Simulation summary

formula & space group & system & functional & remark & result \\
\hline
4H-SiC & - & F-on-C substitution, 4H polytype, hexagonal (h) C site, neutral, 1 unpaired electron, F relaxed off the site, averaged over directions & PBEsol (partly with r2SCAN force constants) + T-matrix and Boltzmann transport & the same calculation in r2SCAN missed its lab check; leaves out scattering by the defect's spin or reorientation; may not be converged in the phonon mesh; from a small supercell, whose images affect the defect strongly; rough, as an atom is too loosely held to be harmonic & threshold defect concentration (10% decrease in lattice thermal conductivity κ$_{lat}$, 300 K) 1.2e+18 cm⁻³; threshold defect concentration (50% decrease in lattice thermal conductivity κ$_{lat}$, 300 K) 2.7e+19 cm⁻³ \\
AlN & - & Mn-on-Al substitution, charge state +2, 2 unpaired electrons, free-carrier scattering neglected, directionally averaged & PBEsol (partly with r2SCAN force constants) + T-matrix and Boltzmann transport & the same calculation in r2SCAN missed its lab check on dopants that give free carriers; the defect's scattering is probably a little low; leaves out scattering by the defect's spin or reorientation & threshold defect concentration (10% decrease in lattice thermal conductivity κ$_{lat}$, 300 K) 9.4e+18 cm⁻³; threshold defect concentration (50% decrease in lattice thermal conductivity κ$_{lat}$, 300 K) 1.3e+20 cm⁻³ \\
C & Fd-3m & Fe on C's site, neutral & PBEsol (partly with r2SCAN force constants) + T-matrix and Boltzmann transport & the same calculation in r2SCAN missed its lab check; from a small supercell, whose images affect the defect strongly & threshold defect concentration (10% decrease in lattice thermal conductivity κ$_{lat}$, 300 K) 1.6e+18 cm⁻³; threshold defect concentration (50% decrease in lattice thermal conductivity κ$_{lat}$, 300 K) 2.6e+19 cm⁻³ \\
ZnInGaO$_{4}$ & R3m, no. 160 & W-on-In substitution, ordered structure, charge state +3, phonon-carrier scattering neglected, directionally averaged & r2SCAN + T-matrix and Boltzmann transport & this method missed its lab check on dopants that give free carriers; the defect's scattering is probably a little low; the change in the bonds probably reaches beyond the atoms calculated; the real, disordered material conducts heat much less well & threshold defect concentration (10% decrease in lattice thermal conductivity κ$_{lat}$, 300 K) 1.3e+19 cm⁻³; threshold defect concentration (50% decrease in lattice thermal conductivity κ$_{lat}$, 300 K) 2.7e+20 cm⁻³ \\
GaN & - & Al interstitial, defects of charge +3, no scattering by free electrons or holes, mean over crystal directions & HSE06 (partly with r2SCAN force constants) + T-matrix and Boltzmann transport & the same calculation in r2SCAN missed its lab check on dopants that give free carriers; the defect's scattering is probably a little low & threshold defect concentration (10% decrease in lattice thermal conductivity κ$_{lat}$, 300 K) 2.4e+18 cm⁻³; threshold defect concentration (50% decrease in lattice thermal conductivity κ$_{lat}$, 300 K) 3.4e+19 cm⁻³ \\
sapphire (Al$_{2}$O$_{3}$) & - & As-on-O substitution, defects of charge -1, no scattering by free electrons or holes, mean over crystal directions & PBEsol (partly with r2SCAN force constants) + T-matrix and Boltzmann transport & the same calculation in r2SCAN missed its lab check on dopants that give free carriers; the defect's scattering is probably a little low & threshold defect concentration (10% decrease in lattice thermal conductivity κ$_{lat}$, 300 K) 1.5e+19 cm⁻³; threshold defect concentration (50% decrease in lattice thermal conductivity κ$_{lat}$, 300 K) 2.3e+20 cm⁻³ \\
zinc-blende GaAs & F-43m & Sn on Ga's site, charge +1, no free-carrier scattering & r2SCAN + T-matrix and Boltzmann transport & this method missed its lab check on dopants that give free carriers; the defect's scattering is probably a little low & threshold defect concentration (10% decrease in lattice thermal conductivity κ$_{lat}$, 300 K) 4.5e+19 cm⁻³; threshold defect concentration (50% decrease in lattice thermal conductivity κ$_{lat}$, 300 K) 7.3e+20 cm⁻³ \\
Ge & - & substitutional Rh, q = -1, without phonon-carrier scattering & PBEsol (partly with r2SCAN force constants) + T-matrix and Boltzmann transport & the same calculation in r2SCAN missed its lab check on dopants that give free carriers; rough, as its electronic state depends on the k-points; the host's gap nearly or wholly closes in this functional; the force constants are rough; sensitive to a small gap between the defect's levels & threshold defect concentration (10% decrease in lattice thermal conductivity κ$_{lat}$, 300 K) 1.2e+18 cm⁻³; threshold defect concentration (50% decrease in lattice thermal conductivity κ$_{lat}$, 300 K) 3.8e+19 cm⁻³ \\
diamond cubic Si & Fd-3m & Rh on Si's site, charge +1, no free-carrier scattering & r2SCAN + T-matrix and Boltzmann transport & this method missed its lab check on dopants that give free carriers & threshold defect concentration (10% decrease in lattice thermal conductivity κ$_{lat}$, 300 K) 3.8e+18 cm⁻³; threshold defect concentration (50% decrease in lattice thermal conductivity κ$_{lat}$, 300 K) 8.1e+19 cm⁻³ \\
rutile SnO$_{2}$ & P4$_{2}$/mnm, no. 136 & Ga-on-Sn substitution, defects of charge -1, no scattering by free electrons or holes, mean over crystal directions & HSE06 (partly with r2SCAN force constants) + T-matrix and Boltzmann transport & the same calculation in r2SCAN missed its lab check on dopants that give free carriers; the defect's scattering is probably a little low & threshold defect concentration (10% decrease in lattice thermal conductivity κ$_{lat}$, 300 K) 1.3e+20 cm⁻³ \\
MgO & - & As-on-O substitution, charge state +1, 2 unpaired electrons, free-carrier scattering neglected & r2SCAN + T-matrix and Boltzmann transport & this method missed its lab check on dopants that give free carriers; the defect's scattering is probably a little low; leaves out scattering by the defect's spin or reorientation & threshold defect concentration (10% decrease in lattice thermal conductivity κ$_{lat}$, 300 K) 1.3e+19 cm⁻³; threshold defect concentration (50% decrease in lattice thermal conductivity κ$_{lat}$, 300 K) 2e+20 cm⁻³ \\
corundum-type Ga$_{2}$O$_{3}$ & - & Y-on-Ga substitution, neutral defect, directionally averaged & HSE06 (partly with r2SCAN force constants) + T-matrix and Boltzmann transport & the same calculation in r2SCAN missed its lab check & threshold defect concentration (10% decrease in lattice thermal conductivity κ$_{lat}$, 300 K) 9.7e+19 cm⁻³ \\
zinc-blende GeSi & - & Zn interstitial, ordered model, charge q = 0 & r2SCAN + T-matrix and Boltzmann transport & this method missed its lab check; the real, disordered material conducts heat much less well & threshold defect concentration (10% decrease in lattice thermal conductivity κ$_{lat}$, 300 K) 2.4e+18 cm⁻³; threshold defect concentration (50% decrease in lattice thermal conductivity κ$_{lat}$, 300 K) 4.6e+19 cm⁻³ \\
AlSb & - & Zn-on-Al substitution, q = -1, without phonon-carrier scattering & HSE06 (partly with r2SCAN force constants) + T-matrix and Boltzmann transport & the same calculation in r2SCAN missed its lab check on dopants that give free carriers; the defect's scattering is probably a little low & threshold defect concentration (10% decrease in lattice thermal conductivity κ$_{lat}$, 300 K) 1.2e+19 cm⁻³; threshold defect concentration (50% decrease in lattice thermal conductivity κ$_{lat}$, 300 K) 1.9e+20 cm⁻³ \\